First-principles data

## MgZnCd2Te4 in Pmm2, 1 + 1 superlattice
BLYP results
hole effective mass mh* harmonically averaged over directions: 0.224 m_e

## GaAlIn2P2As2 in Pm, No. 6, 3/3 superlattice
LDA results
hole effective mass mh* harmonically averaged over directions: 0.119 m_e

## Zn4S2SeTe in Pm, No. 6
PBE results
hole effective mass mh* harmonically averaged over directions: 0.306 m_e
polycrystalline shear modulus in the Voigt-Reuss-Hill approximation: 27.15 GPa
Hill Young's modulus EH: 70.46 GPa
Poisson's ratio (Voigt–Reuss–Hill average): 0.298
longitudinal wave velocity of the polycrystalline aggregate: 4.464 km/s
transverse sound velocity vt of the polycrystalline aggregate: 2.397 km/s

## H2CaCdO2Cl2 in P3m1, No. 156, 2/2 superlattice
r2SCAN+D3(BJ) results
remark: doubtful
hole effective mass mh* harmonically averaged over directions: 2.545 m_e

## A-type Y2O3 in P-3m1, No. 164
mBJ results
hole effective mass mh* harmonically averaged over directions: 1.196 m_e

## BaPbHfSnO6 in P4mm, 1 + 1 superlattice
PBEsol results
remark: doubtful
hole effective mass mh* harmonically averaged over directions: 1.708 m_e

## Ga2Al2P2AsSb in C2, No. 5, 1/1 superlattice
RPBE+D3 results
hole effective mass mh* harmonically averaged over directions: 0.247 m_e

## ZnMgSe2 in Pmc2_1, No. 26, 1/1 superlattice
LDA results
hole effective mass mh* harmonically averaged over directions: 0.367 m_e

## hexagonal GaN
PBE results
hole effective mass mh* harmonically averaged over directions: 0.383 m_e
expt.: hole mass 0.8 m_e (wurtzite, approximate)

## B2TaNbO8 in I-4m2, No. 119, 1/1 superlattice
PBEsol results
hole effective mass mh* harmonically averaged over directions: 1.827 m_e

## Li2Rb2SeS in Pmm2, No. 25, 3/3 superlattice
PBEsol results
hole effective mass mh* harmonically averaged over directions: 1.026 m_e

## SbAsS2I2 in Pmc2_1, No. 26, 4/4 superlattice
LDA results
remark: doubtful
hole effective mass mh* harmonically averaged over directions: 1.034 m_e

## InYAg2Te4 in I-4, No. 82, 1/1 superlattice
LDA results
remark: doubtful
hole effective mass mh* harmonically averaged over directions: 0.614 m_e

## Mg6SSe5 in Cm, No. 8
PBE results
remark: doubtful
hole effective mass mh* harmonically averaged over directions: 0.551 m_e

## Cs2IBr in P4/mmm, No. 123, 1/1 superlattice
AM05 results
hole effective mass mh* harmonically averaged over directions: 0.869 m_e
polycrystalline shear modulus in the Voigt-Reuss-Hill approximation: 6.13 GPa
Hill Young's modulus EH: 15.38 GPa
Poisson's ratio (Voigt–Reuss–Hill average): 0.255
longitudinal wave velocity of the polycrystalline aggregate: 2.079 km/s
transverse sound velocity vt of the polycrystalline aggregate: 1.193 km/s

## Y2LuLaO6 in P3m1, No. 156, 1/1 superlattice
PBE results
hole effective mass mh* harmonically averaged over directions: 1.216 m_e

## HfSnCl8 in P2, 1 + 1 superlattice
PBE+D3(BJ) results
remark: doubtful
hole effective mass mh* harmonically averaged over directions: 2.513 m_e

## GaAlN2 in P-3m1, No. 164, 4/4 superlattice
PBE results
hole effective mass mh* harmonically averaged over directions: 0.510 m_e

## cubic CsSnBr3 in Pm-3m
r²SCAN results
hole effective mass mh* harmonically averaged over directions: 0.074 m_e

## Cu2InGaO4 in P-3m1, 1 + 1 superlattice
RPBE+D3 results
remark: doubtful
hole effective mass mh* harmonically averaged over directions: 3.076 m_e

## Li2NaKCl2I2 in R3m, No. 160, 1/1 superlattice
r2SCAN+D3(BJ) results
hole effective mass mh* harmonically averaged over directions: 0.843 m_e

## AlAsS2Se2 in P-4, No. 81
PBE+rVV10L results
hole effective mass mh* harmonically averaged over directions: 0.622 m_e

## PtPdTi2GeSi in P-4m2, No. 115, 2/2 superlattice
revTPSS results
hole effective mass mh* harmonically averaged over directions: 0.803 m_e

## GaIn2P2As in Imm2, No. 44
MS2 results
hole effective mass mh* harmonically averaged over directions: 0.169 m_e

## Cd3ZnTe2Se2 in Pm
mBJ results
hole effective mass mh* harmonically averaged over directions: 0.388 m_e

## B1 CaSe
PBEsol results
hole effective mass mh* harmonically averaged over directions: 0.382 m_e

## Al2YLaO6 in R32, No. 155, 1/1 superlattice
r²SCAN results
remark: doubtful
hole effective mass mh* harmonically averaged over directions: 1.010 m_e

## cristobalite-like GeSe2 in I-42d, No. 122
PBEsol results
hole effective mass mh* harmonically averaged over directions: 0.381 m_e

## SrO2 in I4/mmm, No. 139
PBE+D3 results
hole effective mass mh* harmonically averaged over directions: 2.610 m_e

## Zn2HgCdSe2Te2 in Pc, No. 7, 2/2 superlattice
r²SCAN results
hole effective mass mh* harmonically averaged over directions: 0.172 m_e

## SrBaO4 in Pmmn, No. 59, 2/2 superlattice
PBEsol results
remark: doubtful
hole effective mass mh* harmonically averaged over directions: 2.960 m_e

## Sn2Ge2SeSTe2 in Pm, 1 + 1 superlattice
PBEsol results
remark: doubtful: the gap is so narrow that the bands may be inverted
hole effective mass mh* harmonically averaged over directions: 0.377 m_e